Formula; Symmetry; Theory; Result
pilsenite (Bi4Te3); R-3m; HSE06 with spin-orbit coupling; "HSE06+SOC band gap 0.00 eV; topological energy gap from the HSE06 hybrid functional 0.00 eV"
AuInO2; I-42d; HSE06 with spin-orbit coupling; "HSE06+SOC band gap 0.00 eV; signed inversion gap at the HSE06 level (positive if normal, negative if inverted) -1.38 eV"
CsPbH3; Pm-3m; HSE06 with spin-orbit coupling; "HSE06+SOC band gap 0.28 eV; topological energy gap from the HSE06 hybrid functional 0.00 eV"
BaTlP; P63/mmc; HSE06 with spin-orbit coupling; "HSE06+SOC band gap 0.03 eV; signed inversion gap at the HSE06 level (positive if normal, negative if inverted) -1.07 eV"